HSE06 run on Al2 Co4 Cr1 Ni1 (No. 166) (remark: doubtful) finished: formation energy per atom = -0.24 eV/atom
HSE06 run on Ca2InGaN2 (P4mm) (remark: doubtful: it includes the strain energy of another functional's geometry) finished: formation energy per atom = -0.63 eV/atom
vdW-DF-C09 run on Au6 Pd1 Sn1 (No. 139) finished: formation energy per atom = -0.11 eV/atom
r2SCAN run on Sr4OSe3 (P4/mmm) finished: formation energy per atom = -2.36 eV/atom
MS-B86bl run on Al2 Cr1 Ir1 O8 (No. 65) (remark: doubtful: it includes the strain energy of another functional's geometry) finished: formation energy per atom = -1.76 eV/atom
LDA run on Co1 Ru3 Si5 W1 (No. 99) (remark: doubtful: it includes the strain energy of another functional's geometry) finished: formation energy per atom = -0.48 eV/atom
PET-OMAD-S (machine-learned potential) run on Ag1 Al1 Se4 Zr1 (No. 82) finished: formation energy per atom = -0.72 eV/atom
LDA run on Mo1 N2 Zn1 (No. 187) (remark: doubtful: it includes the strain energy of another functional's geometry) finished: formation energy per atom = -0.32 eV/atom